First-principles data

According to r²SCAN, LaVO₄ (P2₁/c, #14) has a self-trapping energy of the electron polaron of 0.88 eV, a depth of the electron polaron state below the conduction band minimum of 1.83 eV and a V-centered electron polaron level depth of 1.83 eV.

At the r²SCAN level, V₂WO₈ (Cm, #8) shows a self-trapping energy of the electron polaron of 0.15 eV and a depth of the electron polaron state below the conduction band minimum of 0.70 eV.

At the r²SCAN level, Li₄MoO₅ (P1̄, #2) shows a self-trapping energy of the electron polaron of 0.78 eV, a depth of the electron polaron state below the conduction band minimum of 1.82 eV and a Mo-centered electron polaron level depth of 1.82 eV.

According to r²SCAN, beta-Li₃VO₄ has a self-trapping energy of the electron polaron of 0.94 eV and a depth of the electron polaron state below the conduction band minimum of 1.98 eV.

At the r²SCAN level, xenotime-type ScPO₄ shows a self-trapping energy of the electron polaron of 0.70 eV and a depth of the electron polaron state below the conduction band minimum of 1.55 eV.

At the r²SCAN level, Cs₂W₂O₇ (C2/c, #15) shows a self-trapping energy of the electron polaron of 0.94 eV, a depth of the electron polaron state below the conduction band minimum of 2.48 eV and a W-centered electron polaron level depth of 2.48 eV.

According to r²SCAN, Na₃TaO₄ (P2/c, #13) has a self-trapping energy of the electron polaron of 0.87 eV, a depth of the electron polaron state below the conduction band minimum of 2.25 eV and a Ta-centered electron polaron level depth of 2.25 eV.

According to r²SCAN, ZnMoO₄·H₂O (Fddd, #70) has a self-trapping energy of the electron polaron of 0.72 eV, a depth of the electron polaron state below the conduction band minimum of 1.81 eV and a Mo-centered electron polaron level depth of 1.81 eV.

At the r²SCAN level, NaNbB₂O₆ (Cc, #9) shows a self-trapping energy of the electron polaron of 0.71 eV, a depth of the electron polaron state below the conduction band minimum of 1.76 eV and a Nb-centered electron polaron level depth of 1.76 eV.

At the r²SCAN level, Na₃ScV₂O₈ (C2/m, #12) shows a self-trapping energy of the electron polaron of 0.67 eV and a depth of the electron polaron state below the conduction band minimum of 1.77 eV.

According to r²SCAN, Cs₂WO₄ (Pnma, #62) has a self-trapping energy of the electron polaron of 1.06 eV, a depth of the electron polaron state below the conduction band minimum of 2.68 eV and a W-centered electron polaron level depth of 2.68 eV.

At the r²SCAN level, KVO3·H2O (Pnma) shows a self-trapping energy of the electron polaron of 0.98 eV, a depth of the electron polaron state below the conduction band minimum of 2.17 eV and a V-centered electron polaron level depth of 2.17 eV.

According to r²SCAN, palmierite-type Ba₃(PO₄)₂ has a self-trapping energy of the electron polaron of 0.45 eV and a depth of the electron polaron state below the conduction band minimum of 1.33 eV.

At the r²SCAN level, LiTiO(PO₄) (Pna2₁, #33) shows a self-trapping energy of the electron polaron of 0.91 eV, a depth of the electron polaron state below the conduction band minimum of 2.06 eV and a Ti-centered electron polaron level depth of 2.06 eV.

According to r²SCAN, Na4V2O7 (P212121) has a self-trapping energy of the electron polaron of 0.91 eV, a depth of the electron polaron state below the conduction band minimum of 2.06 eV and a V-centered electron polaron level depth of 2.06 eV.

According to r²SCAN, scheelite-type CaMoO4 (I41/a) has a self-trapping energy of the electron polaron of 0.70 eV, a depth of the electron polaron state below the conduction band minimum of 1.69 eV and a Mo-centered electron polaron level depth of 1.69 eV.